DFT results

Compound; Space group; Theory; Result
hexagonal C2 Ge1 Sc4 Si1; No. 187; r²SCAN; "occupied Si 3p band centre relative to EF -1.96 eV; per-atom electron population of the occupied C(2p) states 3.5; occupied C 2p band centre relative to EF -1.81 eV"
La2BiAs; P63/mmc; r2SCAN+rVV10; "occupied Bi 6p band centre relative to EF -1.40 eV; per-atom electron population of the occupied As(4s) states 1.5; occupied As 4s band centre relative to EF -10.09 eV; per-atom electron population of the occupied As(4p) states 3.9; occupied As 4p band centre relative to EF -2.16 eV"
La6SbP3S2; C2/m; r2SCAN+rVV10; "occupied Sb 5p band centre relative to EF -2.10 eV; per-atom electron population of the occupied P(3p) states 3.8; occupied P 3p band centre relative to EF -2.52 eV; per-atom electron population of the occupied S(3p) states 4.6; occupied S 3p band centre relative to EF -4.19 eV"
tetragonal Bi1 Ga1 In2; No. 123; r2SCAN+rVV10; "occupied Ga 4p band centre relative to EF -3.75 eV; per-atom electron population of the occupied Bi(6s) states 1.8; occupied Bi 6s band centre relative to EF -10.74 eV; per-atom electron population of the occupied Bi(6p) states 3.0; occupied Bi 6p band centre relative to EF -2.87 eV"
triclinic Ba2 In2 P1 Sb2; No. 2; r2SCAN+rVV10; "occupied Sb 5s band centre relative to EF -9.07 eV; per-atom electron population of the occupied Sb(5p) states 3.8; occupied Sb 5p band centre relative to EF -2.37 eV; per-atom electron population of the occupied P(3p) states 4.4; occupied P 3p band centre relative to EF -2.35 eV"
CoGaSn2Te; P4/mmm; r²SCAN; occupied Te 5p band centre relative to EF -2.30 eV
tetragonal C1 Sb1 Sc1 Y2; No. 123; r²SCAN; "occupied Sb 5s band centre relative to EF -10.35 eV; per-atom electron population of the occupied Sb(5p) states 3.8; occupied Sb 5p band centre relative to EF -3.71 eV"
TiSiAs; P4/nmm; r²SCAN; occupied As 4p band centre relative to EF -2.95 eV
monoclinic Br5 Cl1 Pu1; No. 8; r2SCAN+rVV10; occupied Cl 3p band centre relative to EF -2.64 eV
hexagonal C1 Ge3 Sm5; No. 193; r²SCAN; occupied C 2p band centre relative to EF -1.49 eV
La4Bi2SbTe; P2/m; r2SCAN+rVV10; "occupied Bi 6p band centre relative to EF -2.20 eV; per-atom electron population of the occupied Sb(5s) states 1.5; occupied Sb 5s band centre relative to EF -9.15 eV; per-atom electron population of the occupied Sb(5p) states 3.8; occupied Sb 5p band centre relative to EF -2.35 eV; per-atom electron population of the occupied Te(5s) states 1.6"
tetragonal La1 Ni4 P2; No. 136; r²SCAN; occupied P 3p band centre relative to EF -4.54 eV
La4As3Se; I4/mmm; r2SCAN+rVV10; "occupied As 4p band centre relative to EF -2.38 eV; per-atom electron population of the occupied Se(4p) states 4.5; occupied Se 4p band centre relative to EF -4.08 eV"
hexagonal In1 Se2 Ta1; No. 187; r²SCAN; occupied Se 4p band centre relative to EF -3.58 eV
cubic Al1 Ta4 Te8; No. 216; r2SCAN+rVV10; occupied Te 5p band centre relative to EF -3.51 eV
monoclinic Ge1 La6 S3 Sb2; No. 12; r2SCAN+rVV10; occupied S 3p band centre relative to EF -4.30 eV
trigonal As2 C2 Ta1 Ti3; No. 156; r²SCAN; "occupied As 4s band centre relative to EF -11.34 eV; per-atom electron population of the occupied As(4p) states 3.7; occupied As 4p band centre relative to EF -3.44 eV"
orthorhombic Cd1 Na2 Pu1 Sb2; No. 26; r2SCAN+rVV10; "occupied Sb 5s band centre relative to EF -9.76 eV; per-atom electron population of the occupied Sb(5p) states 4.2; occupied Sb 5p band centre relative to EF -2.77 eV"
monoclinic S5 Se1 Ta2 W1; No. 8; r2SCAN+rVV10; occupied S 3p band centre relative to EF -3.35 eV
rhombohedral Au1 In2 Te1; No. 166; r2SCAN+rVV10; "occupied Te 5s band centre relative to EF -11.30 eV; per-atom electron population of the occupied Te(5p) states 4.2; occupied Te 5p band centre relative to EF -2.98 eV"
Mg2In3Bi4; C2/m; r2SCAN+rVV10; occupied Bi 6p band centre relative to EF -2.49 eV
tetragonal Bi2 Th1; No. 129; r2SCAN+rVV10; occupied Bi 6p band centre relative to EF -2.29 eV
orthorhombic Sn2 Sr1 Te4; No. 63; r2SCAN+rVV10; occupied Te 5p band centre relative to EF -2.57 eV
CaLa2Bi3; Immm; r2SCAN+rVV10; occupied Bi 6p band centre relative to EF -1.15 eV
monoclinic Ag1 I8 Np2; No. 12; r2SCAN+rVV10; occupied I 5p band centre relative to EF -2.30 eV
SrCaSn2As2; P4mm; r2SCAN+rVV10; occupied As 4p band centre relative to EF -2.02 eV
orthorhombic Bi5 La4 Sr1; No. 71; r2SCAN+rVV10; occupied Bi 6p band centre relative to EF -1.17 eV
monoclinic Cr2 Se6 U1; No. 12; r2SCAN+rVV10; occupied Se 4p band centre relative to EF -2.35 eV
Sn5As4S; I4/mmm; r²SCAN; "occupied As 4p band centre relative to EF -3.31 eV; per-atom electron population of the occupied S(3p) states 4.6; occupied S 3p band centre relative to EF -3.76 eV"
monoclinic Al2 Cu5 Te7; No. 5; r2SCAN+rVV10; occupied Te 5p band centre relative to EF -2.94 eV
trigonal C1 Hf1 S1 Zr1; No. 164; r²SCAN; occupied S 3p band centre relative to EF -5.43 eV
monoclinic As2 Sn1 Te3 Y6; No. 12; r2SCAN+rVV10; occupied Te 5p band centre relative to EF -4.11 eV